DFT results

| Crystal | Space group | Case | Theory | Remark | Result | observed |
|---|---|---|---|---|---|---|
| (11-20) Be1 Mg1 O2 surface | P3m1 | slab thickness = 6.1 Å | DFT (PBEsol) | doubtful: it includes the strain energy of another functional's geometry | surface energy γ 1.23 J m-2 | - |
| ferroelectric orthorhombic zirconium dioxide | - | F dopant on an O site (3-fold site), 1 out of 16 | DFT (PBEsol) | - | substitution energy 1.19 eV | - |
| ordered SnSe0.25S1.75 | P3m1 | 2D sheet, 1 layer thick | HSE06@PBE | doubtful | ionization potential 7.05 eV | - |
| CoPd2Ni | Pmmm | (110) surface, 4.3 Å film | DFT-LDA | - | net magnetization 0.80 μB per atom | - |
| tungsten sulfoselenide | C2/m | - | PBE+D3(BJ) | - | average volume per atom 18.7 Å^3/atom | - |
| CuPt-ordered Ga2AsSb | R3m | Ge substituting for As, 1 in 7 | PBE+D3 | doubtful: it includes the strain energy of another functional's geometry | substitution energy 0.69 eV | - |
| (11-20) WC-type niobium mononitride surface | - | slab thickness = 5.9 Å | DFT (PBEsol) | - | work function φ 4.07 eV | NbN (phase not stated): work function = 3.92 eV |
| ordered Zr0.5Ti0.5O2 | I-4m2 | - | PET-OMAD-S (machine-learned potential) | - | average volume per atom 12.7 Å^3/atom | - |
| (11-20) δ1-molybdenum mononitride surface | - | slab thickness = 5.7 Å | DFT (PBEsol) | - | work function φ 4.41 eV | MoN (phase not stated): work function = 5.33 eV (capacitor top electrode material) |
| ordered Si0.5Ge0.5 | Cm | - | GFN1-xTB (tight binding) | - | calculated largest energy gap near the Fermi level 0.266 eV; calculated energy of the lowest unoccupied state relative to the highest occupied state 0.266 eV | Si0.5Ge0.5 (alloy, amorphous): optical gap = 1.45 eV (film, hydrogenated a-Si,Ge:H, about 50 at.% Ge, glow discharge, Tauc plot) |
| (0 1 0) Mo1 Nb1 W1 surface | Fmm2 | slab thickness = 11.4 Å | DFT (PBEsol) | - | work function φ 4.66 eV | - |
| Nb1 S4 W1 | - | Sc dopant on a Nb site in a sheet, 1 out of 6 | DFT (PBE) | doubtful: it includes the strain energy of another functional's geometry | substitution energy 0.26 eV | - |
| (1 0 0) O4 Ti1 V1 surface | Cmmm | slab thickness = 6.5 Å | AM05 | - | calculated energy band gap 0.00 eV | - |
| selenium | P3_121 | - | r²SCAN+D3(BJ) | - | orientationally averaged effective hole mass (harmonic average) 0.252 m_e | hole mass = 1.4 m_e (trigonal, density-of-states) |
| L12 PtNi3 | - | - | PET-OMat-S (machine-learned potential) | - | polycrystalline P-wave velocity 5.058 km/s; v_t (polycrystal) 2.645 km/s; θ_D from elastic constants 383.6 K | - |
| (1 0 0) ordered Hf0.5Ti0.5N surface | P4/nmm | slab thickness = 7.8 Å | rev-vdW-DF2 | - | work function φ 3.81 eV | - |
| (11-20) B1 In1 P2 surface | R3m | slab thickness = 7.2 Å | DFT-LDA | - | electron affinity (EA) 4.70 eV | - |
| (1 0 0) indium bismuthide surface | P4/nmm | slab thickness = 4.9 Å | DFT (PBEsol) | doubtful | work function φ 4.09 eV | - |
| (1 1 0) fluorite-type nickel disilicide surface | - | slab thickness = 11.4 Å | DFT (PBE) | doubtful: it includes the strain energy of another functional's geometry | surface energy γ 1.02 J m-2 | - |
| Ta2NbC3 | I4/mmm | (001) surface, 20.2 Å film | DFT (PBE) | - | mean NN distance 2.197 Å; z_max − z_min of the slab's atomic positions 18.08 Å; smallest interatomic separation 2.081 Å | - |
| Hf2SiAs3 | P-4m2 | P substituting for As (8-fold site), 1 in 12 | DFT (PBEsol) | - | substitution energy -0.43 eV | - |
| C54 TiSi2 | Fddd | neutral Si vacancy, 36-atom cell, Ti-rich | DFT (PBEsol) | - | E_form 1.83 eV | - |
| ordered In0.5Ga0.25Al0.25N | Cm | - | DFT (PBEsol) | - | average distance between In and its 4 nearest neighbours 2.118 Å | - |
| (0 1 0) Ta1 W1 surface | Cmmm | slab thickness = 4.6 Å | DFT (PBE) | - | work function φ 4.67 eV | - |